amorphous 3:2:1 indium-gallium-zinc oxide, Ga atom (bonded to 4 O; to 5 O without the defect; 2.32 Å from the defect) at an O vacancy (charge +2; the missing O was bonded to 2 In and 1 Ga; nearest metals In at 2.2 Å, Ga at 2.3 Å, In at 2.6 Å, In at 3.0 Å and Ga at 3.4 Å)
functional: HSE06 on r2SCAN geometries
remark: such values missed their lab check; a learned potential made the glass
⁷¹Ga quadrupole coupling C_Q (eQV_zz/h): -12.8 MHz

glassy Ga₂O₃, Ga atom (bonded to 4 O; 3.91 Å from the defect) at interstitial H (charge -1; as a hydroxyl; nearest metals Ga at 2.0 Å, Ga at 2.5 Å, Ga at 2.5 Å, Ga at 3.1 Å and Ga at 3.7 Å)
functional: HSE06 on r2SCAN geometries
remark: such values missed their lab check; a learned potential made the glass; metals trap two of the electrons, and in HSE06 such forms are almost never as stable as charge +1
⁷¹Ga quadrupole coupling C_Q (eQV_zz/h): -20.1 MHz

amorphous Ga-Zn oxide (Ga:Zn = 5:1), Ga atom (bonded to 5 O at 1.83 to 2.00 Å), defect-free, quenched sample 1
functional: LAK on r2SCAN geometries
remark: such values missed their lab check; a learned potential made the glass
⁷¹Ga quadrupole coupling C_Q (eQV_zz/h): -7.9 MHz

amorphous InGaZnO4 of low density (4.75 g/cm³), Ga atom (with a share of the trapped electrons; neighbours O at 1.88, 1.89 and 2.04 Å; nearest metal Zn at 2.87 Å; 1.6 Å from the defect) at an O vacancy (charge 0; the missing O was bonded to 1 In, 2 Ga and 1 Zn; nearest metals Ga at 1.6 Å, In at 2.1 Å, Ga at 2.2 Å, Zn at 2.5 Å and Ga at 2.9 Å)
functional: r2SCAN meta-GGA
remark: such values missed their lab check; a learned potential made the glass; the sign means little, as η is near 1
⁷¹Ga quadrupole coupling C_Q (eQV_zz/h): 23.2 MHz
quadrupolar asymmetry parameter η_Q: 0.95

amorphous 1:3:2 indium-gallium-zinc oxide, Ga atom (bonded to 4 O; 3.73 Å from the defect) at interstitial H (charge -1; as H on metal; nearest metals Zn at 1.7 Å, Zn at 1.7 Å, Ga at 2.8 Å, Ga at 3.0 Å and Ga at 3.4 Å)
functional: LAK on r2SCAN geometries
remark: such values missed their lab check; a learned potential made the glass; usually not the lowest form at this charge
⁷¹Ga quadrupole coupling C_Q (eQV_zz/h): 15.7 MHz

amorphous 1:4:1 indium-gallium-zinc oxide, Ga atom (bonded to 5 O; 3.71 Å from the defect) at an O vacancy holding one H (charge +1; as H on metal; the missing O was bonded to 1 In and 2 Ga; nearest metals Ga at 1.9 Å, In at 2.5 Å, Ga at 2.9 Å, Ga at 2.9 Å and Ga at 3.3 Å)
functional: HSE06 on r2SCAN geometries
remark: such values missed their lab check; a learned potential made the glass; the sign means little, as η is near 1
⁷¹Ga quadrupole coupling C_Q (eQV_zz/h): 14.0 MHz

amorphous 4:2:3 indium-gallium-zinc oxide, Ga atom (bonded to 4 O at 1.85 to 1.92 Å) (the lower in coupling of 2 such), pristine, quenched model 2
functional: r2SCAN meta-GGA
remark: such values missed their lab check; a learned potential made the glass
⁷¹Ga quadrupole coupling C_Q (eQV_zz/h): -20.7 MHz
quadrupolar asymmetry parameter η_Q: 0.28

amorphous InGaO_x (In/Ga = 1/1), Ga atom (bonded to 4 O; 3.98 Å from the defect) at an O vacancy holding one H (charge +1; as H on metal; the missing O was bonded to 1 In and 2 Ga; nearest metals Ga at 1.7 Å, In at 2.2 Å, Ga at 2.8 Å, In at 3.4 Å and Ga at 3.6 Å)
functional: r2SCAN meta-GGA
remark: such values missed their lab check; a learned potential made the glass; includes a lasting rearrangement of the glass; the sign means little, as η is near 1
⁷¹Ga quadrupole coupling C_Q (eQV_zz/h): 10.2 MHz
quadrupolar asymmetry parameter η_Q: 0.99

amorphous Ga-Zn oxide (Ga:Zn = 2:1), Ga atom (bonded to 6 O; 3.88 Å from the defect) at interstitial H (charge -1; as H on metal; nearest metals Zn at 1.7 Å, Zn at 1.8 Å, Zn at 1.9 Å, Ga at 3.1 Å and Ga at 3.5 Å)
functional: LAK on r2SCAN geometries
remark: such values missed their lab check; a learned potential made the glass; usually not the lowest form at this charge; includes a lasting rearrangement of the glass
⁷¹Ga quadrupole coupling C_Q (eQV_zz/h): -22.9 MHz

amorphous In-Ga-Zn oxide (In:Ga:Zn = 2:2:1), Ga atom (bonded to 4 O; 2.72 Å from the defect) at interstitial H (charge +1; as a hydroxyl; nearest metals Zn at 2.5 Å, Zn at 2.6 Å, Ga at 2.7 Å, In at 2.7 Å and In at 2.9 Å)
functional: LAK on r2SCAN geometries
remark: such values missed their lab check; a learned potential made the glass
⁷¹Ga quadrupole coupling C_Q (eQV_zz/h): 24.6 MHz

amorphous InGaO_x (In/Ga = 1/2), Ga atom (bonded to 4 O; to 5 O without the defect; 2.82 Å from the defect) at interstitial H (charge -1; as H on metal; nearest metals Ga at 1.5 Å, Ga at 2.2 Å, Ga at 2.8 Å, Ga at 3.1 Å and Ga at 3.7 Å)
functional: r2SCAN meta-GGA
remark: such values missed their lab check; a learned potential made the glass; usually not the lowest form at this charge; includes a lasting rearrangement of the glass; the sign means little, as η is near 1
⁷¹Ga quadrupole coupling C_Q (eQV_zz/h): 26.8 MHz
quadrupolar asymmetry parameter η_Q: 0.97

amorphous InGaO_x (In/Ga = 3/1), Ga atom (bonded to 4 O; to 5 O without the defect; 2.23 Å from the defect) at an O vacancy holding two H (charge +2; as one H on metal and a hydroxyl; the missing O was bonded to 2 In and 2 Ga; nearest metals Ga at 2.0 Å, In at 2.2 Å, Ga at 2.2 Å, In at 2.7 Å and Ga at 3.4 Å)
functional: LAK on r2SCAN geometries
remark: such values missed their lab check; a learned potential made the glass
⁷¹Ga quadrupole coupling C_Q (eQV_zz/h): 36.3 MHz

amorphous 1:2:1 indium-gallium-zinc oxide, Ga atom (bonded to 4 O; 2.95 Å from the defect) at an O vacancy holding one H (charge -1; as H on metal; the missing O was bonded to 1 In, 1 Ga and 1 Zn; nearest metals Ga at 1.7 Å, In at 2.1 Å, Zn at 2.5 Å, Ga at 2.9 Å and Ga at 3.1 Å)
functional: HSE06 on r2SCAN geometries
remark: such values missed their lab check; a learned potential made the glass; it may ionize in a larger cell; metals trap two of the electrons, and in HSE06 such forms are almost never as stable as charge +1
⁷¹Ga quadrupole coupling C_Q (eQV_zz/h): 18.3 MHz

amorphous 10:1:1 indium-gallium-zinc oxide, Ga atom (bonded to 4 O at 1.80 to 1.88 Å) (the higher in coupling of 2 such), pristine, quenched model 4
functional: HSE06 on r2SCAN geometries
remark: such values missed their lab check; a learned potential made the glass
⁷¹Ga quadrupole coupling C_Q (eQV_zz/h): 19.8 MHz

amorphous InGaO_x (In/Ga = 1/5), Ga atom (bonded to 4 O; 3.02 Å from the defect) at interstitial H (charge -1; as a hydroxyl; nearest metals Ga at 2.4 Å, Ga at 2.4 Å, In at 2.5 Å, In at 2.6 Å and Ga at 3.0 Å)
functional: HSE06 on r2SCAN geometries
remark: such values missed their lab check; a learned potential made the glass; metals trap two of the electrons, and in HSE06 such forms are almost never as stable as charge +1
⁷¹Ga quadrupole coupling C_Q (eQV_zz/h): 35.8 MHz

amorphous 1:3:6 indium-gallium-zinc oxide, Ga atom (bonded to 4 O; 3.96 Å from the defect) at an O vacancy holding one H (charge -1; as H on metal; the missing O was bonded to 1 In, 1 Ga and 1 Zn; nearest metals Ga at 2.1 Å, Zn at 2.3 Å, Zn at 3.1 Å, In at 3.4 Å and Zn at 3.5 Å)
functional: LAK on r2SCAN geometries
remark: such values missed their lab check; a learned potential made the glass; it may ionize in a larger cell; metals trap two of the electrons, and in HSE06 such forms are almost never as stable as charge +1
⁷¹Ga quadrupole coupling C_Q (eQV_zz/h): -18.4 MHz

amorphous 2:3:1 indium-gallium-zinc oxide, Ga atom (bonded to 4 O at 1.89 Å), pristine, quenched model 1
functional: r2SCAN meta-GGA
remark: such values missed their lab check; a learned potential made the glass
⁷¹Ga quadrupole coupling C_Q (eQV_zz/h): -20.7 MHz
quadrupolar asymmetry parameter η_Q: 0.23